At the r2SCAN+D4 level, PbFCl-type bismuth oxybromide shows a minimum VB1–VB2 splitting over states near the VBM of 0.08 eV, a m_h* along the lightest direction of 0.92 m_e, a highest hole effective mass in any crystal direction of 4.27 m_e, a vertical energy spacing from the valence band edge to the next band below of 0.44 eV and an average in-plane hole effective mass of 0.92 m_e.

At the r2SCAN+D4 level, BiSI (bismuth sulfoiodide) [P3m1] shows a minimum VB1–VB2 splitting over states near the VBM of 0.34 eV, a m_h* along the lightest direction of 0.89 m_e, a highest hole effective mass in any crystal direction of 1.86 m_e, a vertical energy spacing from the valence band edge to the next band below of 0.50 eV and a highest conduction- or valence-band effective mass m* in any direction of 2.13 m_e.

According to r2SCAN+U, GaCrO3 [R3c] has a minimum VB1–VB2 splitting over states near the VBM of 0.05 eV, a m_h* along the lightest direction of 1.73 m_e, a highest hole effective mass in any crystal direction of 4.81 m_e, a vertical energy spacing from the valence band edge to the next band below of 0.27 eV, a magnitude of the exchange splitting of the conduction band edge of 0.65 eV and a depth of the highest opposite-spin valence state below the valence band maximum of 1.41 eV.

According to r2SCAN+D4, ThGeTe4 [Cmc2_1] has a minimum VB1–VB2 splitting over states near the VBM of 0.16 eV, a m_h* along the lightest direction of 1.09 m_e, a highest hole effective mass in any crystal direction of 1.39 m_e, a vertical energy spacing from the valence band edge to the next band below of 0.25 eV, a ratio of maximum to minimum in-plane electron effective mass of 1.7 and an electron effective mass along the lightest in-plane direction of 0.29 m_e.

According to r2SCAN+D4, trigonal GST has a minimum VB1–VB2 splitting over states near the VBM of 0.39 eV, a m_h* along the lightest direction of 0.07 m_e, a highest hole effective mass in any crystal direction of 0.95 m_e, a vertical energy spacing from the valence band edge to the next band below of 0.69 eV and a N_v*K* (electrons) of 12.1.

According to r2SCAN+D4, P-copper tungsten sulfide has a minimum VB1–VB2 splitting over states near the VBM of 0.00 eV, a m_h* along the lightest direction of 1.18 m_e, a highest hole effective mass in any crystal direction of 1.34 m_e, a vertical energy spacing from the valence band edge to the next band below of 0.00 eV and a mean in-plane effective mass of electrons m_e* of 1.36 m_e.

According to r2SCAN+D4, Ga2S3 (gallium(III) sulfide) [R-3m] has a minimum VB1–VB2 splitting over states near the VBM of 0.05 eV, a m_h* along the lightest direction of 0.38 m_e, a highest hole effective mass in any crystal direction of 2.68 m_e, a vertical energy spacing from the valence band edge to the next band below of 0.63 eV and an average in-plane hole effective mass of 2.68 m_e.

According to r2SCAN+D4, Cd3Sb2S4Br4 [C2/m] has a minimum VB1–VB2 splitting over states near the VBM of 0.01 eV, a m_h* along the lightest direction of 1.90 m_e, a highest hole effective mass in any crystal direction of 30.05 m_e and a vertical energy spacing from the valence band edge to the next band below of 0.33 eV.